| Compound | Case | Functional | Remark | log₁₀ of the equilibrium fractional surface coverage of the undissociated molecule at 250 °C, reactions excluded |
|---|---|---|---|---|
| amorphous SiO2 with 4.1 OH/nm² | (cyclopentadienyl)trimethoxohafnium adsorbed on a full inhibitor layer of bis(dimethylamino)dimethylsilane (bound by SiMe2(NMe2)2 + H* → SiC4H12N* + C2H7N; 2.1 per nm²), less one molecule per cell,, 1.45 nm² cell, gas at 10 Pa | transition-state theory on ωB97M-V//r2SCAN+rVV10 | not checked against measurements; one patch of a glass that a learned potential made; the reference layer relaxed to a lower form; the slab has a lower form; with estimated vibrations | -5.9 |
| bare Ru(0001) | tetrakis(dimethylamido)hafnium adsorbed on a full inhibitor layer of 2,2,6,6-tetramethyl-3,5-heptanedione (enol) (bound by Hthd → C11H19O2* + ½ H2; 1.9 per nm²), less one molecule per cell,, 1.57 nm² cell, gas at 10 Pa | transition-state theory on optB88-vdW//r2SCAN+rVV10 | not checked against measurements; with estimated vibrations | -5.3 |
| W (110), bare | (cyclopentadienyl)tris(dimethylamido)hafnium adsorbed on a full inhibitor layer of butyl(dimethylamino)dimethylsilane (bound by SiMe2(nBu)(NMe2) → SiC8H20N* + ½ H2; 2.0 per nm²), less one molecule per cell,, 1.48 nm² cell, gas at 10 Pa | transition-state theory on optB88-vdW//r2SCAN+rVV10 | not checked against measurements; it binds more strongly between the inhibitors; rates may be too high at low temperature; with estimated vibrations | -4.8 |
| amorphous Si3N4 surface with 4.3 NH2 nm⁻² and 4.3 NH nm⁻² | RuO4 adsorbed on a full inhibitor layer of HCOOH (bound by HCOOH + NH2* → CHO2* + NH3; 4.3 per nm²), less one molecule per cell,, 1.16 nm² cell, gas at 10 Pa | transition-state theory on rev-vdW-DF2//r2SCAN+rVV10 | not checked against measurements; one patch of a glass that a learned potential made; the slab has a lower form; with estimated vibrations | -7.2 |